DFT results

Compound  System  Functional  Result
Si(100)-(2×1), with one NH2 and one H on each dimer, and every NH2 on the same side of the row  reaction N-H* + AlCl3 → N-AlCl2* + HCl (first ligand exchange), 1.18 nm² cell  r2SCAN+rVV10  product bond length r(Al–N) for the newly formed bond 1.81 Å
AlN(10-10), with one NH2 on each top Al and one H on each top N  reaction N-AlMe(OiPr)* + N2H4 → N-Al(OiPr)(NHNH2)* + CH4 (co-reactant's ligand exchange; following N-H* + AlMe2(OiPr) → N-AlMe(OiPr)* + CH4; the grafted Al is bonded to one N and one NH2 of the surface), 0.93 nm² cell  r2SCAN+rVV10  product-state bond length of the newly formed Al–N bond 1.82 Å; product-state bond length of the newly formed H–N bond 1.03 Å